We ran r2SCAN meta-GGA on PtBe2 (P6222) and found that its volume is 10.4 Å³ per atom.

We ran r2SCAN meta-GGA on TiVO4 (Cmmm) and found that its volume is 10.1 Å³ per atom.

When AsN3S12Cl4 (Cm) is calculated with r2SCAN+D4, the volume is 27.2 Å³ per atom.

When MgP2O6 (I-42m) is calculated with DFT (PBE), the volume is 20.2 Å³ per atom.